{"formula": "fluorine-passivated Si(100)-2×1 surface with a single F on every dimer atom", "case": "surface Si atom (bonded to F and 2 Si, and to O of the adsorbate; 1.4 Å below the adsorbate-free surface's top heavy atom) beside reacted HCOOH (inserted into a surface Si-Si bond), areal coverage of 0.85 per square nanometer", "xc": "HSE06 ΔSCF on r2SCAN+rVV10 geometries", "remark": "other products may be lower", "Si 2p3/2 binding energy (referenced to the vacuum level of the adsorbate-free surface, calibrated to one measured line) [eV]": 107.58, "Si 2p3/2 CLS relative to the substrate component [eV]": 1.85}
{"formula": "clean (0001) surface of β-Si3N4", "case": "surface Si atom (bonded to H and 3 N; 0.2 Å below the adsorbate-free surface's top heavy atom; one of 2 alike) beside reacted Si2H6 (split into SiH2 (on N and Si), H (on Si) and SiH3 (on N and Si)), areal coverage of 0.67 per square nanometer", "xc": "HSE06 ΔSCF on r2SCAN+rVV10 geometries", "remark": "its lab check passed, but had no case like this; the surface is metastable, as it has a lower form; other products may be lower", "Si 2p3/2 binding energy (referenced to the vacuum level of the adsorbate-free surface, calibrated to one measured line) [eV]": 106.93, "Si 2p3/2 CLS relative to the substrate component [eV]": 0.12}